Calculated properties

r²SCAN+rVV10 run on (101) facet of SiO2 in the α-cristobalite phase capped with 4.9 OCH3 per nm², surface O atom (bonded to C and Si; 0.8 Å below the surface's top heavy atom; one of 4 alike) finished: oxygen–carbon bond length = 1.43 Å, oxygen–silicon bond length = 1.62 Å
ωB97X-D3(BJ) run on gaseous AlH(NiPr2)⁺, singlet, cation of: (diisopropylamido)hydridoaluminium finished: r(Al-H) (center to ligand) = 1.547 Å, Al-N internuclear distance = 1.721 Å, H–Al–N valence angle = 171 degrees
HSE06 run on O vacancy with 2 Al in place of Zr and Hf beside it near the interface of orthorhombic Hf0.5Zr0.5O2(100) on amorphous SiO2, in orthorhombic Hf0.5Zr0.5O2, 0.7 Å from interface 1 (remark: one site in one model) finished: integrated spin density in charge state -1 = 1 μ_B, maximum Hirshfeld spin moment on a single atom (Al), charge state -1 = 0.41 μ_B
HSE06 on r²SCAN+rVV10 geometries run on polar o-Hf0.5Zr0.5O2 with 6.25% of the cations replaced by Sc and 1.56% of the O sites left vacant as compensation, Hf15Zr15Sc2O63 SQS supercell, one configuration, matched to the polar phase's (001) plane at 0% biaxial strain, own lowest-energy orientation (remark: not checked against measurements) finished: computed E_gap (counting any defect levels) = 5.03 eV
ωB97M-V//ωB97X-D3(BJ) run on dissociative electron capture by H3PO3 in the gas phase giving HOPHO + OH⁻, parent molecule: phosphonic acid (remark: not checked against measurements) finished: thermochemical onset at 0 K = 3.36 eV
PBEsol run on SrSnO3 crystallized in a perovskite lattice, (111) film biaxially strained by +2%, P21/c structure, pseudo-cubic cell with a ≤ b ≤ c, single domain, clamped at constant strain, 0 K (remark: not checked against measurements) finished: orientationally averaged static dielectric constant = 18.2, static dielectric constant εs normal to the film plane = 16.6, static dielectric constant along a = 17.5, b-axis static dielectric constant = 17.5, c-axis static dielectric constant = 19.5
ωB97M-V//ωB97X-D3(BJ) run on the gas-phase dissociation Ta(NMe2)4⁻ → Ta(NMe2)3 + NMe2⁻ (remark: not checked against measurements; the ion is at best metastable) finished: fragmentation energy at 0 K = 2.88 eV
r2SCAN run on amorphous In-Zn-O with In:Zn = 1:5, Zn atom (bonded to 4 O; 2.60 Å from the defect) at an O vacancy (charge +2; the missing O was bonded to 4 Zn; nearest metals Zn at 1.9 Å, Zn at 2.3 Å, Zn at 2.3 Å, Zn at 2.6 Å and Zn at 3.1 Å) (remark: such values missed their lab check; a learned potential made the glass) finished: ⁶⁷Zn quadrupolar coupling constant C_Q = -19.3 MHz, EFG asymmetry parameter η = 0.69